Computed values

r²SCAN predicts that amorphous Ni0.7Si0.3 (remark: a learned potential made the glass) has a harmonic specific heat at 500 K of 0.482 J g⁻¹ K⁻¹ and a harmonic specific heat at 600 K of 0.489 J g⁻¹ K⁻¹.
r²SCAN+rVV10 gives amorphous As0.5Te0.16Se0.34 (remark: a learned potential made the glass) a harmonic specific heat at 500 K of 0.289 J g⁻¹ K⁻¹ and a harmonic specific heat at 600 K of 0.291 J g⁻¹ K⁻¹.
r²SCAN+rVV10 predicts that amorphous Hf0.66Ta0.21Si0.13O2.105 (remark: a learned potential made the glass) has a harmonic specific heat at 100 K of 0.124 J g⁻¹ K⁻¹, a harmonic specific heat at 150 K of 0.183 J g⁻¹ K⁻¹, a harmonic specific heat at 200 K of 0.230 J g⁻¹ K⁻¹, a harmonic specific heat at 250 K of 0.266 J g⁻¹ K⁻¹, a harmonic specific heat at 300 K of 0.293 J g⁻¹ K⁻¹ and a harmonic specific heat at 400 K of 0.329 J g⁻¹ K⁻¹.
r²SCAN+rVV10 gives amorphous La0.53Al0.31Ti0.16O1.58 (remark: a learned potential made the glass) a harmonic specific heat at 500 K of 0.500 J g⁻¹ K⁻¹ and a harmonic specific heat at 600 K of 0.516 J g⁻¹ K⁻¹.
r²SCAN+rVV10 gives amorphous Ge0.08Sb0.4Se0.52 (remark: a learned potential made the glass) a harmonic specific heat at 100 K of 0.198 J g⁻¹ K⁻¹, a harmonic specific heat at 150 K of 0.227 J g⁻¹ K⁻¹, a harmonic specific heat at 200 K of 0.241 J g⁻¹ K⁻¹, a harmonic specific heat at 250 K of 0.248 J g⁻¹ K⁻¹, a harmonic specific heat at 300 K of 0.251 J g⁻¹ K⁻¹ and a harmonic specific heat at 400 K of 0.256 J g⁻¹ K⁻¹.
r²SCAN predicts that amorphous Ni0.6Fe0.15B0.25 (remark: a learned potential made the glass) has a harmonic specific heat at 100 K of 0.230 J g⁻¹ K⁻¹, a harmonic specific heat at 150 K of 0.330 J g⁻¹ K⁻¹, a harmonic specific heat at 200 K of 0.392 J g⁻¹ K⁻¹, a harmonic specific heat at 250 K of 0.432 J g⁻¹ K⁻¹, a harmonic specific heat at 300 K of 0.458 J g⁻¹ K⁻¹ and a harmonic specific heat at 400 K of 0.488 J g⁻¹ K⁻¹.
r²SCAN predicts that amorphous Ti0.63W0.23B0.14 (remark: a learned potential made the glass; some cells are partly ordered) has a harmonic specific heat at 100 K of 0.174 J g⁻¹ K⁻¹, a harmonic specific heat at 150 K of 0.233 J g⁻¹ K⁻¹, a harmonic specific heat at 200 K of 0.266 J g⁻¹ K⁻¹, a harmonic specific heat at 250 K of 0.287 J g⁻¹ K⁻¹, a harmonic specific heat at 300 K of 0.300 J g⁻¹ K⁻¹ and a harmonic specific heat at 400 K of 0.314 J g⁻¹ K⁻¹.
r²SCAN+rVV10 predicts that amorphous La2O3–B2O3–SiO2–MgO (13 mol% La2O3, 24 mol% B2O3, 10 mol% SiO2, 53 mol% MgO) (remark: a learned potential made the glass) has a harmonic specific heat at 100 K of 0.238 J g⁻¹ K⁻¹, a harmonic specific heat at 150 K of 0.365 J g⁻¹ K⁻¹, a harmonic specific heat at 200 K of 0.465 J g⁻¹ K⁻¹, a harmonic specific heat at 250 K of 0.544 J g⁻¹ K⁻¹, a harmonic specific heat at 300 K of 0.607 J g⁻¹ K⁻¹ and a harmonic specific heat at 400 K of 0.696 J g⁻¹ K⁻¹.